When Hg3Cd3SSe5 (#156) is calculated with hybrid DFT (HSE06), the calculated E_gap is 0.56 eV. We ran HSE06@PBE on NaBBr4 (#63) and found that its calculated E_gap is 5.43 eV. When Ba5Bi2OTe (#123) is calculated with hybrid DFT (HSE06), the calculated E_gap is 1.00 eV. We ran DFT (r2SCAN) on ZrTiMn2Co2 (#7) (remark: doubtful) and found that its calculated E_gap is 0.00 eV. When LuRuZn4 (#216) is calculated with HISS, the calculated E_gap is 0.00 eV. We ran DFT (PBEsol) on BaZrPbO5 (C2/c) (-0.5% biaxial strain in the (100) plane) and found that its calculated E_gap is 1.15 eV. We ran M06-SX on WMo3Se8 (P-6m2) (-3% biaxial strain in the (0001) plane, other dimensions held) and found that its calculated E_gap is 1.56 eV. In experiments on MoO3 (Pnma), the band gap is 2.9 eV. When MoO3-II is calculated with DFT (r2SCAN), the calculated E_gap is 2.26 eV. In experiments on HgS (P3121), the band gap is 2.1 eV (red form). We ran rev-vdW-DF2 on HgS (#194) and found that its calculated E_gap is 0.00 eV. We ran DFT (r2SCAN) on Ag2CdGeSe3Te (Cm) (remark: doubtful: the gap is so narrow that the bands may be crossed or inverted) and found that its calculated E_gap is 0.14 eV. We ran hybrid DFT (HSE06) on Au2InBi (#123) and found that its calculated E_gap is 0.00 eV. When MgZn8 (#139) is calculated with DFT (LDA), the calculated E_gap is 0.00 eV.